DFT results

Within r2SCANh, MgAs₂P₂ [P2₁/c, No. 14] (remark: doubtful: it includes the strain energy of another functional's geometry) is found to have an enthalpy of mixing ΔH_mix from the P21/c end members MgP₄ and MgAs₄ of 35.03 meV atom⁻¹. A neutral H interstitial in KLaIn2Cl6 [R3] (30-atom cell) was studied in LDA, where its net μ_spin per cell equals 1 Bohr magnetons and its highest spin moment of any atom equals 0.215 Bohr magnetons.